DFT results

## GaN (gallium nitride), native nitrogen interstitial (N$_{\mathrm{i}}$), net spin 1 μB at charge +2 and 2 μB at charge +1
r²SCAN results
remark: one charge would lose its carrier to a band; this method missed its lab check
(+/2+) defect level above the top of the valence band: -0.15 eV
(+/2+) defect level below the bottom of the conduction band: 2.52 eV